polar orthorhombic (Pca21) ZrO2 with Yb on 6.25% of the cation sites and compensating vacancies on 1.56% of the O sites (stress-free, one quasi-random Zr30Yb2O63 cell) was studied in HSE06 (remark: not checked against measurements), where its direction-averaged optical permittivity equals 4.61.
A Ga atom (bonded to 4 O; to 5 O without the defect; 2.53 Å from the defect) at interstitial H (charge +1; as a hydroxyl; nearest metals Zn at 2.4 Å, Ga at 2.5 Å, In at 2.6 Å, In at 2.9 Å and Ga at 3.0 Å) in amorphous 3:2:1 indium-gallium-zinc oxide was studied in r2SCAN (remark: such values missed their lab check; a learned potential made the glass), where its ⁷¹Ga C_Q equals -14.2 MHz and its asymmetry η_Q of the quadrupole coupling tensor equals 0.69.
An O atom (in Cl3H2HfO2Y; bonded to Hf and Y) of the adsorbed product of the step Y-O-H* + HfCl4 → Y-O-HfCl3* + HCl (earlier: YCp3 binds at O-H and loses Cp as CpH, then H2O replaces the grafted group's Cp with OH, releasing CpH (twice)) on silanol-terminated SiO2 (α-cristobalite, (101) face) with 4.9 single ≡Si–OH sites per nm² (at a coverage of 0.61/nm²) was studied in r²SCAN ΔSCF on r²SCAN+rVV10 geometries (remark: not checked against measurements; one OH had gained or lost an atom beforehand, which the equation doesn't show; the product may have lower forms), where its ΔBE(O 1s) vs. gas-phase H2O (reference O bonded to 2 H) equals -3.73 eV, its O 1s BE shift, initial-state part (reference: O bonded to 2 H in gas-phase H2O) equals -0.13 eV and its O 1s final-state shift (screening part only) vs. O bonded to 2 H in H2O(g) equals -3.60 eV.
O interstitial at a prismatic ⟨a⟩ edge dislocation in Co in P63/mmc (1/3⟨11-20⟩(1-100) slip system, line direction ξ = [0001], 1 defect per 8.2 Å of line length) was studied in r²SCAN on RPBE geometries (remark: this method missed its lab check in other metals; this method wrongly puts fcc cobalt below hcp), where its E_b to the dislocation, positive if attractive equals 1.15 eV.
Pt in an interstitial position in bixbyite In2O3 (at the lowest point of the migration energy curve) was studied in r2SCAN (remark: depends on the cell's size; not checked against measurements), where its minimum principal component of the elastic dipole tensor, charge state +2, Fermi level at the valence band maximum (positive for expansion) equals 7.6 eV, its middle eigenvalue of the elastic dipole tensor, charge state +2, E_F at the valence band maximum (positive for lattice expansion) equals 13.1 eV and its maximum principal elastic dipole, charge +2, E_F − E_VBM = 0 (positive for expansion) equals 29.9 eV.
an isolated pair of neutral Cl and Co atoms (lowest electronic state found, spin-unrestricted) was studied in scalar-relativistic r²SCAN, where its net number of unpaired spins at a separation of 0.5 Å equals 0.00, its net number of unpaired spins at a separation of 0.6 Å equals 0.00, its net number of unpaired spins at a separation of 0.7 Å equals 0.00, its net number of unpaired spins at a separation of 0.8 Å equals 0.00, its net number of unpaired spins at a separation of 0.9 Å equals 0.00 and its net number of unpaired spins at a separation of 1 Å equals 2.
the gas-phase dissociative ionization e⁻ + Ga(NEtMe)3 → Ga(NEtMe)2⁺ + NEtMe + 2 e⁻ was studied in r²SCAN-D4//ωB97X-D3(BJ) (remark: not checked against measurements), where its thermochemical threshold E_th(0 K) equals 8.69 eV.
A C atom (bonded to 3 H and C; one of 2 alike) of intact adsorbed HNEt2 on bare RuAl(110) (coverage 1.00 per nm²) was studied in r²SCAN on r²SCAN+rVV10 geometries, where its ground-state Bader charge of C equals 0.02 e, its QTAIM charge of C in the presence of the core hole, including the hole's charge equals -1.10 e and its extra electrons in the adsorbate's Bader volumes with the core hole relative to the ground state (overestimate of charge transfer) equals 0.41.
The 15 non-hydroxyl O atoms (those within 4 Å of the defect) at interstitial H (charge -1; as a hydroxyl; nearest metals Ga at 2.3 Å, In at 2.6 Å, Ga at 2.7 Å, In at 3.0 Å and Ga at 3.5 Å) in amorphous indium-gallium oxide (2:1 In:Ga) was studied in r2SCAN (remark: not checked against measurements; a learned potential made the glass; it may ionize in a larger cell; metals trap two of the electrons, and in HSE06 such forms are almost never as stable as charge +1; includes a lasting rearrangement of the glass; without the cell's charged background, about 0.2 eV higher per unit of positive charge), where its average initial-state O 1s core-level binding energy shift relative to the same atoms in the defect-free structure equals -0.03 eV.
Within PBEsol + Landauer transport, S at the symmetric tilt GB in hcp Ru with boundary plane (10-11) and tilt axis [1-210] (sitting substitutionally on Ru positions, solute excess counted as 1.52 solute atoms per nm²) (remark: the same calculation in r2SCAN missed its lab check on pure metals' clean boundaries; may not be converged) is found to have an impurity-induced excess boundary resistance (resistance × area) of 0.194 fΩ m², a resistance–area product (RA) of 0.477 fΩ m², an average electron reflection coefficient of 43.6 % and a Landauer conductance per unit cross-sectional area of 0.9126 ×10¹⁵ S/m².
Within ωB97M-V/SMD//B3LYP-D4 with no outer waters, [Pd(NO3)(H2O)3]⁺(aq) (square planar, singlet, ligand bound by 1 O; ligand, in any protonation state: nitrate) is found to have an IAO charge on Pd of 1.07 e, an IAO charge on the NO3 ligand of -0.69 e, a mean IAO fragment charge per aquo ligand of 0.20 e and a most positive IAO partial charge among the hydrogen atoms of 0.455 e.
The As recoil in GaAs in F-43m (14.3 eV PKA bonded to 4 Ga, 144-atom supercell, 0 K, recoil along [0.75 0.4 1], 54° from the direction to a bonded neighbor, impact parameter 1.3 Å relative to the As atom 3.8 Å ahead, single trajectory) was studied in r²SCAN molecular dynamics, where its ΔE_pot at 679.82 fs (relative to the pristine crystal) equals 9.80 eV.